{"compound": "uncoated AlN(10-10) substrate", "system": "ordered monolayer of the phosphonic acid C12H11O3P (R-PO(OH)2 → RPO3H* + H*, R = biphenyl-4-yl, H* on a surface anion), molecular coverage 2.59 nm⁻², 2 per periodic cell", "method": "r2SCAN+rVV10 on rev-vdW-DF2 geometries", "remark": "not checked against measurements; protons moved, so the layer isn't quite the equation's product", "monolayer formation energy per molecule from the uncoated substrate and the vapor (negative values favorable) [eV]": -7.35}
{"compound": "(110) face of bare tantalum", "system": "ordered monolayer of the phosphonic acid C11H25O3P (R-PO(OH)2 → RPO3H* + ½ H2, R = undecyl), molecular coverage 5.21 nm⁻², 2 per periodic cell", "method": "rev-vdW-DF2", "remark": "not checked against measurements", "monolayer formation energy per molecule from the uncoated substrate and the vapor (negative values favorable) [eV]": -3.82, "area-normalised energy of reaction between the uncoated substrate and the vapour (negative when exothermic) [eV/nm²]": -19.9, "bare-substrate work function [eV]": 5.02}
{"compound": "bare rutile TiO2(110)", "system": "ordered monolayer of the thiol C7H8S (R-SH → RS* + H*, R = benzyl, H* on a surface anion), molecular coverage 2.61 nm⁻², 1 per periodic cell", "method": "optB88-vdW on rev-vdW-DF2 geometries", "remark": "not checked against measurements; sensitive to the slab's thickness", "monolayer formation energy per molecule from the uncoated substrate and the vapor (negative values favorable) [eV]": -1.35}
{"compound": "uncoated NiAl(110) substrate", "system": "ordered monolayer of the alkyne C20H38 (R-C≡CH → RCC* + ½ H2, R = octadecyl), molecular coverage 4.33 nm⁻², 1 per periodic cell", "method": "BEEF-vdW on rev-vdW-DF2 geometries", "remark": "not checked against measurements", "monolayer formation energy per molecule from the uncoated substrate and the vapor (negative values favorable) [eV]": -2.14, "bare-substrate work function [eV]": 4.93}
{"compound": "H-passivated Si(110) surface with one H per top-layer Si", "system": "ordered monolayer of the alkene C8H8 (Si-H* + R-CH=CH2 → Si-CH2CH2R*, R = phenyl), molecular coverage 4.79 nm⁻², 2 per periodic cell", "method": "r2SCAN+rVV10 on rev-vdW-DF2 geometries", "remark": "not checked against measurements", "monolayer formation energy per molecule from the uncoated substrate and the vapor (negative values favorable) [eV]": -1.69}
{"compound": "(111) face of bare platinum", "system": "ordered monolayer of the phosphonic acid C6H6F9O3P (R-PO(OH)2 → RPO3H* + ½ H2, R = 1H,1H,2H,2H-perfluorohexyl), molecular coverage 3 nm⁻², 1 per periodic cell", "method": "r2SCAN+rVV10 on rev-vdW-DF2 geometries", "remark": "not checked against measurements", "monolayer formation energy per molecule from the uncoated substrate and the vapor (negative values favorable) [eV]": -1.55, "bare-substrate work function [eV]": 5.84}
{"compound": "(110) face of bare copper", "system": "ordered monolayer of the thiol C18H38S (R-SH → RS* + ½ H2, R = octadecyl), molecular coverage 3.72 nm⁻², 1 per periodic cell", "method": "BEEF-vdW on rev-vdW-DF2 geometries", "remark": "not checked against measurements; without the metal adatoms that real thiolates bind; a thicker slab binds a little more weakly", "monolayer formation energy per molecule from the uncoated substrate and the vapor (negative values favorable) [eV]": -2.37}
{"compound": "uncoated ZrN(100) substrate", "system": "ordered monolayer of the thiol C18H38S (R-SH → RS* + ½ H2, R = octadecyl), molecular coverage 3.82 nm⁻², 2 per periodic cell", "method": "BEEF-vdW on rev-vdW-DF2 geometries", "remark": "not checked against measurements", "monolayer formation energy per molecule from the uncoated substrate and the vapor (negative values favorable) [eV]": -2.78, "bare-substrate work function [eV]": 2.71}
{"compound": "bare Ag(111)", "system": "ordered monolayer of the alkyne C8H6 (R-C≡CH → RCC* + ½ H2, R = phenyl), 3.47 molecules per nm², 1 per cell", "method": "optB88-vdW on rev-vdW-DF2 geometries", "remark": "not checked against measurements", "monolayer formation energy per molecule from the uncoated substrate and the vapor (negative values favorable) [eV]": -0.42}
{"compound": "bare rutile GeO2(110)", "system": "ordered monolayer of the carboxylic acid C19H38O2 (R-COOH → RCOO* + H*, R = octadecyl, H* on a surface anion), 2.8 molecules per nm², 1 per cell", "method": "BEEF-vdW on rev-vdW-DF2 geometries", "remark": "not checked against measurements; sensitive to the slab's thickness", "monolayer formation energy per molecule from the uncoated substrate and the vapor (negative values favorable) [eV]": -2.63}
{"compound": "(110) face of bare molybdenum", "system": "ordered monolayer of the carboxylic acid C12H25NO2 (R-COOH → RCOO* + ½ H2, R = 11-aminoundecyl), molecular coverage 3.58 nm⁻², 1 per periodic cell", "method": "r2SCAN+rVV10 on rev-vdW-DF2 geometries", "remark": "not checked against measurements; a carboxylate has bent over, and binds through its carbon too", "monolayer formation energy per molecule from the uncoated substrate and the vapor (negative values favorable) [eV]": -3.51}
{"compound": "bare Ni(111)", "system": "ordered monolayer of the phosphonic acid C2H7O3P (R-PO(OH)2 → RPO3H* + ½ H2, R = ethyl), 4.81 molecules per nm², 1 per cell", "method": "rev-vdW-DF2", "remark": "not checked against measurements", "monolayer formation energy per molecule from the uncoated substrate and the vapor (negative values favorable) [eV]": -1.58, "area-normalised energy of reaction between the uncoated substrate and the vapour (negative when exothermic) [eV/nm²]": -7.6, "bare-substrate work function [eV]": 5.37}
{"compound": "(111) face of bare aluminum", "system": "ordered monolayer of the phosphonic acid C8H19O3P (R-PO(OH)2 → RPO3* + H2, R = octyl), molecular coverage 4.84 nm⁻², 1 per periodic cell", "method": "optB88-vdW on rev-vdW-DF2 geometries", "remark": "not checked against measurements; a thicker slab binds a little more weakly; the molecules pull a cation off the surface, and may etch it", "monolayer formation energy per molecule from the uncoated substrate and the vapor (negative values favorable) [eV]": -5.19}
{"compound": "bare β-Ga2O3(010)", "system": "ordered monolayer of the amine C12H27N (R-NH2 → RNH2*, R = dodecyl), 4.37 molecules per nm², 3 per cell", "method": "r2SCAN+rVV10 on rev-vdW-DF2 geometries", "remark": "not checked against measurements; the uncoated surface has a lower, rebuilt form; includes a rearrangement of the surface", "monolayer formation energy per molecule from the uncoated substrate and the vapor (negative values favorable) [eV]": -2.59}
{"compound": "uncoated TiN(100) substrate", "system": "ordered monolayer of the phosphonic acid C18H39O3P (R-PO(OH)2 → RPO3H* + ½ H2, R = octadecyl), molecular coverage 4.48 nm⁻², 2 per periodic cell", "method": "optB88-vdW on rev-vdW-DF2 geometries", "remark": "not checked against measurements", "monolayer formation energy per molecule from the uncoated substrate and the vapor (negative values favorable) [eV]": -5.39}
{"compound": "bare Ti(0001)", "system": "ordered monolayer of the amine C12H27N (R-NH2 → RNH2*, R = dodecyl), 4.49 molecules per nm², 1 per cell", "method": "r2SCAN+rVV10 on rev-vdW-DF2 geometries", "remark": "not checked against measurements; r2SCAN+rVV10's magnetism here may be an artefact; without spin, though the layer may be magnetic", "monolayer formation energy per molecule from the uncoated substrate and the vapor (negative values favorable) [eV]": -2.16}
{"compound": "bare ZnO(10-10) in the wurtzite structure", "system": "ordered monolayer of the carboxylic acid C12H22O2 (R-COOH → RCOO* + H*, R = undec-10-enyl, H* on a surface anion), molecular coverage 3.98 nm⁻², 2 per periodic cell", "method": "optB88-vdW on rev-vdW-DF2 geometries", "remark": "not checked against measurements", "monolayer formation energy per molecule from the uncoated substrate and the vapor (negative values favorable) [eV]": -3.34}
{"compound": "bare rutile SnO2(110)", "system": "ordered monolayer of the phosphonic acid C11H23O3P (R-PO(OH)2 → RPO3H* + H*, R = undec-10-enyl, H* on a surface anion), molecular coverage 3.11 nm⁻², 2 per periodic cell", "method": "r2SCAN+rVV10 on rev-vdW-DF2 geometries", "remark": "not checked against measurements; sensitive to the slab's thickness; a proton has passed between the heads, so the equation gives their average form", "monolayer formation energy per molecule from the uncoated substrate and the vapor (negative values favorable) [eV]": -4.51}
{"compound": "uncoated RuAl(110) substrate", "system": "ordered monolayer of the carboxylic acid C12H22O2 (R-COOH → RCOO* + ½ H2, R = undec-10-enyl), molecular coverage 3.19 nm⁻², 2 per periodic cell", "method": "optB88-vdW on rev-vdW-DF2 geometries", "remark": "not checked against measurements; r2SCAN+rVV10's magnetism here may be an artefact", "monolayer formation energy per molecule from the uncoated substrate and the vapor (negative values favorable) [eV]": -2.47}
{"compound": "uncoated RuO2(110) substrate", "system": "ordered monolayer of the carboxylic acid C9H18O2 (R-COOH → RCOO* + H*, R = octyl, H* on a surface anion), molecular coverage 3.4 nm⁻², 2 per periodic cell", "method": "rev-vdW-DF2", "remark": "not checked against measurements; r2SCAN+rVV10's magnetism here may be an artefact; without spin, though the layer may be magnetic", "monolayer formation energy per molecule from the uncoated substrate and the vapor (negative values favorable) [eV]": -2.92, "area-normalised energy of reaction between the uncoated substrate and the vapour (negative when exothermic) [eV/nm²]": -9.9}
{"compound": "bare monoclinic ZrO2(001)", "system": "ordered monolayer of the amine C8H19N (R-NH2 → RNH2*, R = octyl), 3.73 molecules per nm², 1 per cell", "method": "BEEF-vdW on rev-vdW-DF2 geometries", "remark": "not checked against measurements; the surface may rebuild to a lower form", "monolayer formation energy per molecule from the uncoated substrate and the vapor (negative values favorable) [eV]": -1.54}
{"compound": "bare W(110)", "system": "ordered monolayer of the phosphonic acid C11H26NO3P (R-PO(OH)2 → RPO3H* + ½ H2, R = 11-aminoundecyl), 4.04 molecules per nm², 2 per cell", "method": "optB88-vdW on rev-vdW-DF2 geometries", "remark": "not checked against measurements", "monolayer formation energy per molecule from the uncoated substrate and the vapor (negative values favorable) [eV]": -4.09}
{"compound": "(0001) face of bare rhenium", "system": "ordered monolayer of the phosphonic acid C8H19O3P (R-PO(OH)2 → RPO3H* + ½ H2, R = octyl), molecular coverage 4.36 nm⁻², 2 per periodic cell", "method": "BEEF-vdW on rev-vdW-DF2 geometries", "remark": "not checked against measurements", "monolayer formation energy per molecule from the uncoated substrate and the vapor (negative values favorable) [eV]": -2.18, "bare-substrate work function [eV]": 5.24}
{"compound": "pristine (1-102) face of the α polymorph of Al2O3", "system": "ordered monolayer of C6H6O (R-OH → RO* + H*, R = phenyl, H* on a surface anion), molecular coverage 2.74 nm⁻², 2 per periodic cell", "method": "BEEF-vdW on rev-vdW-DF2 geometries", "remark": "not checked against measurements", "monolayer formation energy per molecule from the uncoated substrate and the vapor (negative values favorable) [eV]": -1.69}